Computed values

formula & symmetry & theory & onset of direct absorption at 1 per μm [eV] & computed onset above band gap [eV] & onset of direct absorption at 10 per μm [eV] & direct absorption at 589 nm [per μm] & efficiency of an ideal solar cell 0.5 μm thick by direct absorption [%] \\
\hline
AgPb₂IBr₄ & C2/m & r2SCAN+rVV10 shifted to the HSE06 gap & 3.49 & 0.23 & 3.69 & 0.00 & 1.3 \\
FrLi₅(BO₃)₂ & C2/c & r2SCAN shifted to the HSE06 gap & 5.96 & 1.10 & 7.66 & 0.00 & 0.0 \\
Na₂ZnB₂O₅ & C2/c & r2SCAN shifted to the HSE06 gap & 5.66 & 0.32 & 7.16 & 0.00 & 0.0 \\
CH6N6O5 & P-1 & r2SCAN+rVV10 shifted to the HSE06 gap & 4.81 & 0.02 & 5.10 & 0.00 & 0.0 \\
Cs₂NaRuOF₅ & I4mm & r2SCAN shifted to the HSE06 gap & 3.74 & 0.39 & 5.65 & 0.00 & 0.4 \\
Cs₂PbBr₂F₂ & I4/mmm & r2SCAN+rVV10 shifted to the HSE06 gap & 4.22 & 0.02 & 5.13 & 0.00 & 0.0 \\
C₁₆H₃₂In₂N₄ & P1̄ & r2SCAN+rVV10 shifted to the HSE06 gap & 5.27 & 0.14 & 5.41 & 0.00 & 0.0 \\
CoNb₃(PO₄)₆ & P1 & r2SCAN+U shifted to the HSE06 gap & 3.35 & 0.03 & 3.91 & 0.00 & 2.0 \\
C₈H₁₆N₂O₆ & P2₁/c & r2SCAN+rVV10 shifted to the HSE06 gap & 4.59 & 0.02 & 4.94 & 0.00 & 0.0 \\
C₁₆H₈O₁₀Sc₂ & I4₁22 & r2SCAN+rVV10 shifted to the HSE06 gap & 4.11 & 0.05 & 4.37 & 0.00 & 0.0 \\
Cs₂Pb(NO₃)₂Cl₂ & I4₁/amd & r2SCAN shifted to the HSE06 gap & 3.84 & 0.00 & 4.57 & 0.00 & 0.2 \\
CdGa2Br2Cl6 & P-3 & r2SCAN+rVV10 shifted to the HSE06 gap & 4.07 & 0.84 & 5.25 & 0.00 & 0.4 \\
RbCrP₂Se₂S₅ & C2 & r2SCAN+rVV10 shifted to the HSE06 gap & 2.87 & 0.06 & 3.15 & 0.00 & 6.2 \\
CaMoF5 & C2/c & r2SCAN+U shifted to the HSE06 gap & 4.88 & 1.16 & 7.94 & 0.00 & 0.0 \\
LiFe₂OF₅ & Pc & r2SCAN+U shifted to the HSE06 gap & 4.44 & 0.17 & 4.60 & 0.00 & 0.0 \\
CoMnB₂O₅ & P1̄ & r2SCAN+U shifted to the HSE06 gap & 4.44 & 0.06 & 5.64 & 0.00 & 0.0 \\
Cu(H₃PO₄)₂(H₂PO₄)₂ & P1̄ & r2SCAN+rVV10 shifted to the HSE06 gap & 4.92 & 0.22 & 5.89 & 0.00 & 0.0 \\
Na5Li3Ti2S8 & C2/c & r2SCAN shifted to the HSE06 gap & 3.48 & 0.11 & 3.68 & 0.00 & 1.3 \\
Cs₂Pb(SeO₃)₂ & R3̄m & r2SCAN shifted to the HSE06 gap & 4.80 & 0.51 & 5.21 & 0.00 & 0.0 \\
RaFeIO₆ & P312 & r2SCAN shifted to the HSE06 gap & 3.41 & 0.17 & 5.00 & 0.00 & 1.2 \\
Cs₃Pb₂Cl₇ (cesium lead chloride) & I4/mmm & r2SCAN+rVV10 shifted to the HSE06 gap & 3.10 & 0.00 & 3.76 & 0.00 & 3.4 \\
Ra2AcTaO6 & C2/m & r2SCAN shifted to the HSE06 gap & 5.50 & 0.49 & 6.08 & 0.00 & 0.0 \\
cryolite-type trisodium hexafluoromanganate & - & r2SCAN+U shifted to the HSE06 gap & 5.47 & 1.87 & 7.03 & 0.00 & 0.2 \\
Na₃LaAc₂S₆ (sodium lanthanum actinium sulfide) & C2/m & r2SCAN+rVV10 shifted to the HSE06 gap & 3.85 & 0.35 & 3.94 & 0.00 & 0.2 \\